Compound; Case; Functional; Remark; Energy referenced to the polar state [meV per 4-atom cell]
SnS-type monolayer of Si2SeTe (Si and Se above, Si and Te below); energy minimum from a 2 × 2 cell search, on the polar lattice, sym. P1; r2SCAN+rVV10; "not checked against measurements; the gap closes away from the polar form, so it's sensitive to the k-mesh; only roughly relaxed, and may have returned to the polar or another known form"; 74.00
an SnS-type monolayer of GeS; at -2% strain along the zigzag axis with the other axis held, in a form that is relaxed from a start with the two planes slid opposite ways, and the metals close together between the chalcogens, on the polar form's lattice; DFT-LDA; "not checked against measurements; the gap closes, so it's sensitive to the k-mesh"; 97.35
single layer PbSnS2 of SnS type (upper: Sn and S, lower: Pb and S); zigzag-polarized form, at the polar phase's lattice; r2SCAN meta-GGA; not checked against measurements; 42.57